Simulation summary

1. Cs₂CrClBr₅ in I4mm, AFM, alternating (110) planes: r2SCAN meta-GGA magnetization M 0.00 Bohr magnetons per atom
2. HfCr2N in Cm: r2SCAN meta-GGA (remark: doubtful) theoretical density 9.144 g/cc, mean nearest-neighbour (NN) spacing 2.054 Å, cell parameter a 8.290 Å, unit-cell parameter b 4.414 Å, c lattice constant 5.906 Å, conventional unit-cell parameter β 94.68 deg